Simulation summary

* Ag$_4$Ti [Immm, #71]: DFT-HSE06 V/N 17.2 Å³ per atom
* As$_2$B$_2$GaSb [Cm, #8], neutral As vacancy (V$_{\mathrm{As}}$), 30 atoms per supercell: DFT-r2SCAN maximum change in position of a host atom 2.579 Å
* InSbSn [P3m1, #156], Ga-for-Sn substitution (Ga$_{\mathrm{Sn}}$), x_Ga = 25%: DFT-r2SCAN a 4.275 Å, unit-cell parameter c 5.426 Å, average bond length at the dopant site (6 nearest neighbors) 2.932 Å, relative change in volume per atom -3.170 %
* pseudowollastonite-type O$_3$SiSr, Ag-for-Sr substitution (Ag$_{\mathrm{Sr}}$) (site 2 of 2), 1 out of 6: DFT-HSE06 calculated largest spacing between adjacent energy levels near the Fermi level 3.640 eV, calculated HOMO-LUMO energy gap ΔE$_{HL}$ 2.217 eV, net spin magnetisation per cell 1 μ_B, largest local magnetic moment (spin contribution) 0.553 μ_B